Cl3CsCu2 (space group Cmcm) / r2SCAN+rVV10 / crystal density: 4.11 g/cm³ / crystal binding energy relative to isolated atoms: 3.37 eV/atom
O6Os2Pb (space group P-31m), transition: Néel / r2SCAN linear response, Monte Carlo / linear-response Néel temperature T_N: 412 K
AsCoO5V (space group C2/c) / HSE06 / mean atomic volume: 11.8 Å³/atom
lithium beryllium phosphate (space group I-4) / PBE / calculated bandgap: 6.43 eV
NaCoF3 (space group Cmcm) / DFT (HSE06) / HSE06 band gap before the G0W0 quasiparticle correction: 5.01 eV
ordered NiSe1.5S0.5 (space group R-3) / r2SCAN+rVV10 / shear modulus: 59.1 GPa / E: 144 GPa
BaFe4O7Y (space group C2) / r2SCAN+U / net magnetization: 0.00 Bohr magnetons per atom
AgCs2F6 (space group Cmcm) / PBEsol / crystal density: 4.74 g/cm³
lithium chromate (space group I-42d) / PBE / crystal density: 2.56 g/cm³ / energy relative to competing phases: 21 meV/atom / crystal binding energy relative to isolated atoms: 4.88 eV/atom [measured: Li2CrO4 (phenacite structure, R-3): density 2.426 g/cm³]
Os6Be4Si5 (space group Fmmm) / r2SCAN / net magnetization: 0.00 Bohr magnetons per atom
CsF6In2Rb (space group R3) / r2SCAN / mean atomic volume: 20.1 Å³/atom
AlCe3GaSi4 (space group Amm2) / r2SCAN / crystal density: 5.45 g/cm³ / energy relative to competing phases: 3 meV/atom / crystal binding energy relative to isolated atoms: 4.82 eV/atom / total DOS at the Fermi energy: 0.47 per eV per atom
LiOsO2(OH)2 (space group Fdd2) / r2SCAN / largest altermagnetic band splitting: 0.39 eV / average altermagnetic spin splitting: 0.073 eV / energy of the lowest non-altermagnetic order relative to the lowest altermagnetic order: 219.3 meV per magnetic atom
Rb2HgS2 (space group I4/mmm) / HSE06 / calculated E_g^dir: 3.08 eV
YMnCo4 (space group P63/mmc) / r2SCAN / crystal density: 7.35 g/cm³ / crystal binding energy relative to isolated atoms: 4.51 eV/atom / total DOS at the Fermi energy: 0.51 per eV per atom
IrRhTe4 (space group P-3m1) / r2SCAN / ΔH_f: -0.38 eV/atom